Computed values

compound	space group	functional	E_f [eV/atom]
LuVBi₂ intermetallic	P4/nmm, No. 129	r2SCAN+rVV10	-0.18
Cr₅CoGa₃ intermetallic	I4mm, No. 107	DFT-r2SCAN	-0.07
Ti₂VSiP₅	C2/m, No. 12	r2SCAN+rVV10	-0.59
Cr₄Sb₂P₃	Pm, No. 6	r2SCAN+rVV10	-0.39
K₄AgCuSiF₁₂	Immm, No. 71	r2SCAN+U+rVV10	-2.76
Y₂CoSnO₆ (yttrium cobalt tin oxide)	P2₁/c, No. 14	HSE06+D3	-2.77
Mn3W2O8	C2/c	r2SCAN+U	-1.97
MgCr₂ZrTe₅ (magnesium chromium zirconium telluride)	C2/m, No. 12	r2SCAN+rVV10	-0.72
YFeAsO₆	P2₁/c, No. 14	r2SCAN+U+rVV10	-2.22
RuNb₂O₇ (ruthenium niobium oxide)	P1, No. 1	r2SCAN+rVV10	-2.35
YMnInO₅ (yttrium manganese indium oxide)	Pnma, No. 62	r2SCAN+U	-2.58
Mn₉FeZnAl₄B₁₀	Amm2, No. 38	DFT-PBEsol	-0.46